First-principles data

1. C4H10N2 [P2_1/c, no. 14]: r2SCAN+rVV10 shifted to the HSE06 gap refractive index extrapolated to infinite wavelength 1.62, ε∞ 2.61, refractive index at a wavelength of 589 nm 1.63, long-wavelength refractive-index anisotropy 0.033, birefringence Δn at 589 nm 0.037, V-number 58
2. K2ZnPo2 [Ibam, no. 72]: r2SCAN shifted to the HSE06 gap + SOC refractive index extrapolated to infinite wavelength 2.50, ε∞ 6.26, refractive index at a wavelength of 589 nm 2.90, long-wavelength refractive-index anisotropy 0.187, birefringence Δn at 589 nm 0.296, direct absorption onset at α = 1 μm⁻¹ 1.50 eV
3. Mg3MnO4 [Pmmm, no. 47]: r2SCAN+U shifted to the HSE06 gap refractive index extrapolated to infinite wavelength 1.80, ε∞ 3.22, refractive index at a wavelength of 589 nm 1.82, long-wavelength refractive-index anisotropy 0.021, birefringence Δn at 589 nm 0.023, V-number 46
4. Ba2Ge [Fm-3m, no. 225]: r2SCAN shifted to the HSE06 gap refractive index extrapolated to infinite wavelength 4.08, ε∞ 16.7, refractive index at a wavelength of 589 nm 3.49, direct absorption onset at α = 1 μm⁻¹ 0.37 eV, computed excess of the optical onset over the energy gap 0.02 eV, direct absorption onset at α = 10 μm⁻¹ 0.69 eV
5. Rb2InPuCl6 [P2_1/c, no. 14]: r2SCAN+rVV10 shifted to the HSE06 gap refractive index extrapolated to infinite wavelength 1.71, ε∞ 2.93, refractive index at a wavelength of 589 nm 1.74, long-wavelength refractive-index anisotropy 0.008, birefringence Δn at 589 nm 0.009, V-number 31
6. NaPbBiS3 [P21/m]: r2SCAN+rVV10 shifted to the HSE06 gap refractive index extrapolated to infinite wavelength 3.11, ε∞ 9.70, refractive index at a wavelength of 589 nm 3.63, long-wavelength refractive-index anisotropy 0.120, birefringence Δn at 589 nm 0.202, direct absorption onset at α = 1 μm⁻¹ 2.15 eV
7. BiTeCl [P63mc]: r2SCAN+rVV10 shifted to the HSE06 gap refractive index extrapolated to infinite wavelength 2.99, ε∞ 8.93, refractive index at a wavelength of 589 nm 3.50, long-wavelength refractive-index anisotropy 0.316, birefringence Δn at 589 nm 0.526, direct absorption onset at α = 1 μm⁻¹ 2.13 eV
8. K3WCl2F6 [P-3m1]: r2SCAN+U shifted to the HSE06 gap refractive index extrapolated to infinite wavelength 1.57, ε∞ 2.48, refractive index at a wavelength of 589 nm 1.60, long-wavelength refractive-index anisotropy 0.001, birefringence Δn at 589 nm 0.004, direct absorption onset at α = 1 μm⁻¹ 3.35 eV
9. CeThN2Te [I4mm, no. 107]: r2SCAN shifted to the HSE06 gap refractive index extrapolated to infinite wavelength 3.13, ε∞ 9.77, refractive index at a wavelength of 589 nm 3.76, long-wavelength refractive-index anisotropy 0.228, birefringence Δn at 589 nm 0.089, direct absorption onset at α = 1 μm⁻¹ 1.69 eV
10. BePH3 [C2, no. 5]: r2SCAN+rVV10 shifted to the HSE06 gap refractive index extrapolated to infinite wavelength 1.81, ε∞ 3.28, refractive index at a wavelength of 589 nm 1.86, long-wavelength refractive-index anisotropy 0.138, birefringence Δn at 589 nm 0.160, V-number 26
11. KAu2F7 [C2/c, no. 15]: r2SCAN shifted to the HSE06 gap refractive index extrapolated to infinite wavelength 1.62, ε∞ 2.64, refractive index at a wavelength of 589 nm 1.65, long-wavelength refractive-index anisotropy 0.208, birefringence Δn at 589 nm 0.230, V-number 34
12. Mn3Fe2Sn(PO4)6 [P1]: r2SCAN+U shifted to the HSE06 gap refractive index extrapolated to infinite wavelength 1.89, ε∞ 3.57, refractive index at a wavelength of 589 nm 2.09, long-wavelength refractive-index anisotropy 0.069, birefringence Δn at 589 nm 0.141, direct absorption onset at α = 1 μm⁻¹ 1.95 eV
13. orthorhombic iridium hexafluoride: r2SCAN+rVV10 shifted to the HSE06 gap refractive index extrapolated to infinite wavelength 1.86, ε∞ 3.47, refractive index at a wavelength of 589 nm 1.95, long-wavelength refractive-index anisotropy 0.005, birefringence Δn at 589 nm 0.012, V-number 11
14. monazite-type calcium sulphate [P2_1/c, no. 14]: r2SCAN shifted to the HSE06 gap refractive index extrapolated to infinite wavelength 1.66, ε∞ 2.76, refractive index at a wavelength of 589 nm 1.67, long-wavelength refractive-index anisotropy 0.035, birefringence Δn at 589 nm 0.037, V-number 80; vs measured: CaSO4 (anhydrite, Cmcm): refractive index 1.575, electronic permittivity 2.5 (polycrystal, at optical frequencies), size of the birefringence 0.045 (at 589 nm)
15. PbNiCo3O8 [C2/m, no. 12]: r2SCAN+U shifted to the HSE06 gap refractive index extrapolated to infinite wavelength 2.68, ε∞ 7.17, refractive index at a wavelength of 589 nm 3.43, long-wavelength refractive-index anisotropy 0.240, birefringence Δn at 589 nm 1.078, direct absorption onset at α = 1 μm⁻¹ 1.98 eV
16. Tl2CeMgSe4 [P2/m, no. 10]: r2SCAN+rVV10 shifted to the HSE06 gap refractive index extrapolated to infinite wavelength 2.88, ε∞ 8.30, refractive index at a wavelength of 589 nm 3.50, long-wavelength refractive-index anisotropy 0.214, birefringence Δn at 589 nm 0.476, direct absorption onset at α = 1 μm⁻¹ 1.78 eV
17. Ba2Sr2BiSbO [I4mm, no. 107]: r2SCAN+rVV10 shifted to the HSE06 gap refractive index extrapolated to infinite wavelength 2.84, ε∞ 8.07, refractive index at a wavelength of 589 nm 3.24, long-wavelength refractive-index anisotropy 0.174, birefringence Δn at 589 nm 0.056, direct absorption onset at α = 1 μm⁻¹ 1.03 eV
18. YCuZnP2 [P3m1, no. 156]: r2SCAN shifted to the HSE06 gap refractive index extrapolated to infinite wavelength 3.73, ε∞ 13.9, refractive index at a wavelength of 589 nm 4.98, long-wavelength refractive-index anisotropy 0.133, birefringence Δn at 589 nm 0.133, direct absorption onset at α = 1 μm⁻¹ 1.54 eV
19. Fe(C4H4N8)(SCN)2·2H2O [P-1, no. 2]: r2SCAN+rVV10 shifted to the HSE06 gap refractive index extrapolated to infinite wavelength 2.07, ε∞ 4.27, refractive index at a wavelength of 589 nm 1.88, long-wavelength refractive-index anisotropy 0.557, birefringence Δn at 589 nm 0.833, direct absorption onset at α = 1 μm⁻¹ 1.90 eV
20. Tl2USe2S2 [Immm]: r2SCAN shifted to the HSE06 gap + SOC refractive index extrapolated to infinite wavelength 3.93, ε∞ 15.4, refractive index at a wavelength of 589 nm 3.03, long-wavelength refractive-index anisotropy 0.807, birefringence Δn at 589 nm 0.586, direct absorption onset at α = 1 μm⁻¹ 0.81 eV
21. Na6OCl4 [R-3c, no. 167]: r2SCAN shifted to the HSE06 gap refractive index extrapolated to infinite wavelength 1.57, ε∞ 2.48, refractive index at a wavelength of 589 nm 1.60, long-wavelength refractive-index anisotropy 0.009, birefringence Δn at 589 nm 0.012, V-number 33
22. NaCaBiO3 [C2/c, no. 15]: r2SCAN shifted to the HSE06 gap refractive index extrapolated to infinite wavelength 2.27, ε∞ 5.13, refractive index at a wavelength of 589 nm 2.40, long-wavelength refractive-index anisotropy 0.127, birefringence Δn at 589 nm 0.194, V-number 11
23. InMoO4F [C2/m, no. 12]: r2SCAN shifted to the HSE06 gap refractive index extrapolated to infinite wavelength 1.79, ε∞ 3.21, refractive index at a wavelength of 589 nm 1.83, long-wavelength refractive-index anisotropy 0.035, birefringence Δn at 589 nm 0.038, V-number 31
24. Ca4As2Te [Fd-3m, no. 227]: r2SCAN+rVV10 shifted to the HSE06 gap refractive index extrapolated to infinite wavelength 2.33, ε∞ 5.44, refractive index at a wavelength of 589 nm 2.58, direct absorption onset at α = 1 μm⁻¹ 2.81 eV, computed excess of the optical onset over the energy gap 0.74 eV, direct absorption onset at α = 10 μm⁻¹ 3.05 eV
25. BaYSi4N7 [P63mc]: r2SCAN shifted to the HSE06 gap refractive index extrapolated to infinite wavelength 2.14, ε∞ 4.60, refractive index at a wavelength of 589 nm 2.19, long-wavelength refractive-index anisotropy 0.007, birefringence Δn at 589 nm 0.010, V-number 35
26. TlPu(SO4)2 [C2/m, no. 12]: r2SCAN shifted to the HSE06 gap refractive index extrapolated to infinite wavelength 1.65, ε∞ 2.73, refractive index at a wavelength of 589 nm 1.67, long-wavelength refractive-index anisotropy 0.039, birefringence Δn at 589 nm 0.040, V-number 64
27. Hg2In2ZrCl6 [C2/m, no. 12]: r2SCAN+rVV10 shifted to the HSE06 gap refractive index extrapolated to infinite wavelength 2.48, ε∞ 6.13, refractive index at a wavelength of 589 nm 3.16, long-wavelength refractive-index anisotropy 0.528, birefringence Δn at 589 nm 1.584, direct absorption onset at α = 1 μm⁻¹ 1.66 eV
28. K2ZrGe2O7 [C2/c, no. 15]: r2SCAN shifted to the HSE06 gap refractive index extrapolated to infinite wavelength 1.75, ε∞ 3.06, refractive index at a wavelength of 589 nm 1.77, long-wavelength refractive-index anisotropy 0.053, birefringence Δn at 589 nm 0.057, V-number 47
29. AgGaCl4 [I-4]: r2SCAN+rVV10 shifted to the HSE06 gap refractive index extrapolated to infinite wavelength 1.75, ε∞ 3.06, refractive index at a wavelength of 589 nm 1.78, long-wavelength refractive-index anisotropy 0.007, birefringence Δn at 589 nm 0.007, V-number 40
30. AgCoSe2 [R-3m, no. 166]: r2SCAN shifted to the HSE06 gap refractive index extrapolated to infinite wavelength 3.33, ε∞ 11.1, refractive index at a wavelength of 589 nm 4.57, long-wavelength refractive-index anisotropy 0.032, birefringence Δn at 589 nm 0.259, direct absorption onset at α = 1 μm⁻¹ 2.00 eV
31. Ba3Y2MoO9 [P-3m1, no. 164]: r2SCAN shifted to the HSE06 gap refractive index extrapolated to infinite wavelength 2.10, ε∞ 4.43, refractive index at a wavelength of 589 nm 2.18, long-wavelength refractive-index anisotropy 0.004, birefringence Δn at 589 nm 0.006, V-number 19
32. BiNbO4 [I41/a]: r2SCAN shifted to the HSE06 gap + SOC refractive index extrapolated to infinite wavelength 2.40, ε∞ 5.77, refractive index at a wavelength of 589 nm 2.51, long-wavelength refractive-index anisotropy 0.113, birefringence Δn at 589 nm 0.141, V-number 18